Computed values

Calculations on a Ga monovacancy in Ga1 In1 O4 Zn1 (P2/m, #10) (Ga and Zn ordered in rows, charge 0, spin 1/2, about C1 symmetry, nucleus: In with 6 O at 2.13 to 2.22 Å, 4.74 Å from the atom with the most spin) with PBEsol on HSE06 geometries (remark: the state is in doubt; the isotropic part lacks core polarization) yield an indium-115 isotropic HFC constant of -8.44 MHz and an axial hyperfine parameter b for indium-115 (with A∥ = a + 2b) of -0.24 MHz. With DD-PBE0 on HSE06 geometries, we obtain for a Ti atom occupying an In lattice site neighboring an In monovacancy in bixbyite In$_2$O$_3$ (charge -1, spin 1/2, on the In site with 6 O at a mean 2.18 Å and the In site with 6 O at a mean 2.19 Å, about C1 symmetry, nucleus: In with 6 O at 2.11 to 2.23 Å, 2.23 Å from the atom with the most spin) (remark: this charge is never the stable one; the isotropic part lacks core polarization) an indium-115 isotropic HFC constant of -141 MHz and an axial hyperfine parameter b for indium-115 (with A∥ = a + 2b) of 0.54 MHz.